Computed values

[r2SCAN ΔSCF on r2SCAN+rVV10 geometries] (2×2) phase of fcc-site O on Ir(111) at 1/4 ML coverage, surface O atom (bonded to Ir, and to C of the adsorbate; 0.8 Å above the adsorbate-free surface's top heavy atom) beside intact adsorbed C2H2, surface coverage 0.98 nm⁻² (remark: a bond of the surface opens): core-level O 1s binding energy (from the Fermi level, calibrated to one measured line) = 531.01 eV
[ωB97M-V//r2SCAN+rVV10] XeF2 adsorbed on bare In0.5Ga0.5As(110), coverage 0.69 per nm², reacted: split into Xe (unbound), F (on Ga) and F (on As), 2 Xe-F bonds opened (remark: the same calculation in r2SCAN+rVV10 missed its lab check; the alloy is an ordered stand-in; other products may be lower): reactive adsorption energy from the gas (negative if exothermic) = -5.39 eV
[transition-state theory on HSE06-D3(BJ)//r2SCAN+rVV10 with a CCSD(T) cluster correction] (101) surface of α-cristobalite SiO₂ with 4.9 Q³ silanols per nm², reaction O-SnCl3* + NH3 → O-SnCl2(NH2)* + HCl (co-reactant's ligand exchange; following O-H* + SnCl4 → O-SnCl3* + HCl; the grafted Sn is bonded to one O of the surface), in-plane supercell area of 1.63 nm² (remark: r2SCAN+rVV10 missed its lab check on barriers; a lower path may exist; the products lie above the transition state): log10 of the rate of crossing the barrier in s⁻¹ (from the gas at 1 Torr, per free site, 400 °C) = 0.8, log10 of the rate constant of crossing the barrier in s⁻¹ (from the adsorbed state, 100 °C) = -5.6, log10 of the rate constant of crossing the barrier in s⁻¹ (from the adsorbed state, 200 °C) = -1.9, log10 of the rate constant of crossing the barrier in s⁻¹ (from the adsorbed state, 300 °C) = 0.5, log10 of the rate constant of crossing the barrier in s⁻¹ (from the adsorbed state, 400 °C) = 2.2
[r²SCAN] B_Si at the coincidence-site-lattice interface between Si-terminated CoSi₂(111) and bcc Ta(110), one impurity atom per 1.22 nm², near-coincidence match of 5:8 surface cells, in-plane rotation 24.7°, misfit accommodated by straining the tantalum 0.5% and -1.5% (remark: not checked against measurements; an idealized interface, with no sites tried inside the Ta; the conductor would break within itself first): free-surface segregation energy from a substitutional site in bulk CoSi2 (negative if bound) (solute on the Ta fracture surface) = -0.57 eV
[PBEsol ΔSCF on r2SCAN+rVV10 geometries] bare W(110), C atom (bonded to 3 H and N; one of 4 alike) of intact adsorbed SiMe2(NMe2)2, coverage 0.88 per nm² (remark: not checked against measurements; at best metastable, as a reacted form is lower): core-level C 1s binding-energy shift (relative to C bonded to 3 H and N in gaseous SiMe2(NMe2)2, after adding the adsorbate-free surface's work function) = -0.25 eV
[r2SCAN+rVV10//rev-vdW-DF2] Al(acac)(CH₃)₂ → Al(CH₃)₂ + acac, all adsorbed on Cu(111), acac: acetylacetonate (remark: this method puts whole depositions too far uphill): reaction energy (each species adsorbed separately) = 1.28 eV
[r2SCAN+rVV10] O dangling bond (backed by two Al) with Cl in place of the O near the interface of amorphous Al2O3 on monolayer MoS2, distance from interface 2 into the amorphous Al₂O₃: 2.0 Å (remark: one site in one model; shallow levels aren't counted): stable charge across the gap of monolayer MoS2 = 0.00 e
[r2SCAN + T-matrix] 3C-carborundum (F-43m, No. 216), Rh-for-C substitution, charge state +1 (remark: not checked against measurements; the defect's scattering is probably a little low; a charged defect's resonance can depend on the cell's size): lowest resonant phonon-scattering frequency (sharp or broad, from the scattering phase shifts) = 3.1 THz
[rev-vdW-DF2] HCOOH(ads) → HCOO(ads) + H(ads) on Ru(0001) at a C₂H₅ precoverage of 4.9 nm⁻², in-plane cell area 1.02 nm² (remark: this method missed its lab check on clean surfaces' barriers; the layer has a lower arrangement that the search missed; the search may have missed a lower arrangement of the layer): activation barrier from the adsorbed reactant = 0.29 eV, reverse activation barrier from the separately adsorbed products = 1.59 eV, energy of the transition state less that on the clean surface, both relative to the gas = 0.12 eV
[ωB97M-V/SMD//B3LYP-D4 with 12 explicit outer waters plus a DLPNO-CCSD(T) correction found without them] ionization equilibrium [TaOF₂(OH)₂(H₂O)]⁻ ⇌ H⁺ + [TaOF₂(OH)₃]²⁻ in water (remark: the same calculation in ωB97M-V/SMD missed its lab check; the method's mean absolute error on like measurements is 1.9 log units): pKa at 25 °C = 10.2
[harmonic transition-state theory on r2SCAN+rVV10//rev-vdW-DF2] reaction H₂* → 2 H* on Rh(111) precovered with 2.5 MeCp per nm², in-plane cell area 1.57 nm² (remark: the same calculation in rev-vdW-DF2 missed its lab check on clean surfaces' barriers; an adsorbed state may be short-lived; only a state on top of the layer, and a chemisorbed one may have been missed; it may split as it lands; no saddle, as the path falls straight to the products; the slab's lower magnetic state isn't used): log10 of the forward rate constant in s⁻¹ (200 °C) = 12.6, log10 of the forward rate constant in s⁻¹ (300 °C) = 12.2, log10 of the forward rate constant in s⁻¹ (400 °C) = 11.9
[r2SCAN ΔSCF on HSE06 geometries] amorphous Al₂O₃ film on amorphous In₃GaZn₂O₈, O atom (bonded to 2 Al at 1.71 to 1.75 Å and 1 In at 2.16 Å; 2.9 Å from the defect's centre; 0.9 Å into the amorphous In3GaZn2O8 from the interface) at an O vacancy (charge +2; 1.2 Å into the amorphous Al2O3 from the interface) in a stack (remark: atoms' shifts narrowly missed their lab check; one small model of the interface; includes a wider rearrangement of the stack): core-level O 1s binding-energy shift (relative to the same atom without the defect) = 0.68 eV